crystal, system, functional, remark, result
CH3CH(CH3)CH3 adsorbed on Al-terminated γ-TiAl(110) precovered with 4.4 Al(CH3) per nm², slab area 1.37 × 10⁻¹⁴ cm² per cell, RPBE//rev-vdW-DF2, the same calculation in rev-vdW-DF2 missed its lab check on clean surfaces, adsorption energy (negative if bound) 0.44 eV; change in adsorption energy from the clean surface (positive if weaker) 0.29 eV
a-InGaZnO4 obtained at a quenching rate of 3 K ps⁻¹, "O atom (bonded to 1 In, 1 Ga and 1 Zn; to 1 In, 1 Ga and 2 Zn without the defect; 3.56 Å from the defect) at interstitial H (charge +1; as a hydroxyl; nearest metals Zn at 2.3 Å, Zn at 2.4 Å, Zn at 2.5 Å, Ga at 2.6 Å and In at 2.9 Å)", LAK on r²SCAN geometries, such values missed their lab check; a learned potential made the glass; includes a lasting rearrangement of the glass, quadrupole coupling C_Q of ¹⁷O 4.20 MHz
bare (110)-oriented tantalum surface, "C atom (in CO; bonded to O, and to 4 Ta of the surface) of the adsorbed product of the step W(CO)5* → W(CO)4* + CO* (earlier: W(CO)6 dissociates at its bond to CO), surface concentration Γ = 0.81 nm⁻²", PBEsol ΔSCF on r²SCAN+rVV10 geometries, "its lab check passed, but had no case like this; the product may have lower forms", "core-level C 1s binding energy (from the Fermi level, calibrated to one measured line) 284.34 eV"
the reaction Ti(CH3)2* → Ti(CH3)* + CH3* on Si-terminated C49-TiSi2(021) (axes a < c < b), -, RPBE//rev-vdW-DF2, a bond is so stretched that an adsorbate may be little more than its pieces; the top lies below the separated reactants or products, activation barrier from the adsorbed reactant -0.02 eV